Computed values

Task: estimate the HSE06, on the structure from r2SCAN result for SrAs2O6 in P-31m.
Answer: optical dielectric constant ε<sub>∞</sub> calculated with HSE06 3.16

Task: estimate the HSE06, on the structure from r2SCAN+U result for triclinic V<sub>2</sub>ScO<sub>6</sub> in P-1, No. 2.
Answer: optical dielectric constant ε<sub>∞</sub> calculated with HSE06 5.40

Task: estimate the HSE06, on the structure from r2SCAN result for Ag2GeO3 in P212121.
Answer: optical dielectric constant ε<sub>∞</sub> calculated with HSE06 4.32

Q: What does HSE06, on the structure from r2SCAN+rVV10 give for PbPo in Fm-3m?
A: The optical dielectric constant ε<sub>∞</sub> calculated with HSE06 is 32.70.